First-principles data

Cd1 Te1 (P6_422), Li substituting for Cd (Li_{Cd}) by HSE → (0/−) CTL above the VBM 0.01 eV, (0/−) CTL below the CBM 0.91 eV; vs experiment: Cd1 Te1 (F-43m): defect level above the valence band = 57.8 meV (for Li, substitutional acceptor, photoluminescence), defect level above the valence band = 58 meV (for Li, shallow acceptor, Cd site)
Cd4Se3S (Pmn21), F on Se's site, site 4b at 0.25 0.33 0.12 by HSE → (+/0) CTL above the VBM 1.70 eV, (+/0) CTL below the CBM 0.02 eV
corundum-type In2O3, S substituting for O (S_{O}) by r2SCAN with HSE06 band edges (remark: further charges may be stable) → (4+/2+) CTL below the CBM 1.66 eV, (2+/0) CTL above the VBM 1.31 eV, (2+/0) CTL below the CBM 1.43 eV
La1 O9 Sb3 (Cmcm), vacancy on the O sublattice (V_{O}), Wyckoff site 16h, x = 0.2, y = 0.11, z = 0.1, growth conditions giving the lowest defect formation energy by r2SCAN with HSE06 band edges (remark: further charges may be stable) → formation energy (charge +2, Fermi level at VBM) -2.26 eV, formation energy (charge +1, Fermi level at VBM) 0.06 eV, formation energy (charge 0, Fermi level at VBM) 2.31 eV
Nb3 O24 Sc11 (P1), Ti substituting for Nb (Ti_{Nb}), 1a site at (0.1, 0.58, 0.29) by r2SCAN with HSE06 band edges (remark: further charges may be stable) → no-phonon line energy for electron trapping by the defect in charge state 0 3.92 eV, Franck–Condon relaxation energy on electron trapping by the 0 charge state 1.08 eV, mean phonon energy of the q → q − 1 electron-capture transition with q = 0 59 meV, HR factor S, lower limit (e⁻ capture, charge state 0) 18.4, classical electron capture barrier for charge state 0 1.86 eV, PL peak position for radiative electron capture by the 0 charge state 2.84 eV
Ba1 Cu1 O2 (Cmcm), (010) face, O termination above Ba by r²SCAN → surface energy 0.54 J/m^2
Bi3GaS6 (Cmc21), F on S's site, site 8b at 0.16 0.03 0.29, in the growth that favours it most by r2SCAN+rVV10 with HSE06 band edges → formation energy (charge +1, Fermi level at VBM) -1.02 eV, formation energy (charge -1, Fermi level at VBM) 2.31 eV
As1 Cd1 Ga1 S1 (R3m), F substituting for S (F_{S}) by r2SCAN with HSE06 band edges → (+/−) CTL above the VBM 1.24 eV, (+/−) CTL below the CBM 0.15 eV
Ag2 Al2 S1 Se3 (C2), F substituting for Se (F_{Se}), Wyck. 2a, frac. coords. 0 0.71 0, most defect-favoring growth limit by r2SCAN with HSE06 band edges → formation energy (EF = Eg/2) 1.65 eV
Nb (Im-3m), dilute limit of Te doping by r²SCAN (remark: it replaces Nb) → solution enthalpy referenced to the pure solute element -0.69 eV, ΔH_soln (at solute saturation) 0.34 eV, ΔV 2.5 Å³ per solute atom, strongest solute–vacancy binding energy among neighboring sites 0.69 eV
Cu0.875Zn0.125WO4 (P2/c), random mixed crystal by r²SCAN (remark: The cell didn't keep the structure that is given, since it was strained by 7%, so its values are those of a distorted form) → site-averaged size of the atomic-sphere spin moment on copper 0.68 μ_B
hexagonal perovskite Ba5Ta4O15 by r²SCAN → theoretical direct gap Eg,dir with spin-orbit coupling included 3.52 eV
Ga1 In1 O4 Zn1 (P2/m), F–Mg defect pair (F_{O}–Mg_{Zn}), compositionally ordered alloy by HSE → total magnetization for charge state q = +1 0 μ_B
Bi1 Cu1 Pd1 Se3 (P2_12_12_1), Ni substituting for Cu (Ni_{Cu}) by r2SCAN with HSE06 band edges (remark: further charges may be stable) → no. of unpaired e⁻ (charge +1) 2, no. of unpaired e⁻ (charge 0) 1, no. of unpaired e⁻ (charge -1) 0.00
C15 ScAl2 (Fd-3m), (100) surface, ending in half a plane of Sc over 2 Al by r²SCAN → surface energy 1.54 J/m^2
ordered ferroelectric HfZrO4, interstitial Fe (Fe_{i}) diffusion, q = 0, unpaired electrons: 2 by r²SCAN (remark: this method missed its lab check) → activation energy for migration along [1 0 0] 1.71 eV